We ran r²SCAN with HSE06 band edges on a Si-site vacancy in ZnCu₂SiTe₃S (Cm) and found that its unpaired electrons (charge +2) is 0.00, its unpaired electrons (charge +1) is 1, its unpaired electrons (charge 0) is 0.00, its unpaired electrons (charge -1) is 1, its unpaired electrons (charge -3) is 1 and its unpaired electrons (charge -4) is 0.00.